Computed values

Crystal & Space group & Case & Method & Share of the mode's kinetic energy (on one of the defect's two C) & Share of the mode's kinetic energy (on a C 1.52 Å from the defect's C, the higher in share of 2 such) & Share of the mode's kinetic energy (on a C 1.52 Å from the defect's C, the lower in share of 2 such) & Angle of the motion from the c axis (for one of the defect's two C) [degrees] \\
\hline
4H-SiC & P6₃mc, hexagonal & C(Si)–Cᵢ complex, 4H polytype, charge +1, Cs symmetry, local vibrational mode: the 3rd highest of 7 & DFT (r2SCAN) & 0.55 & 0.22 & 0.21 & 89 \\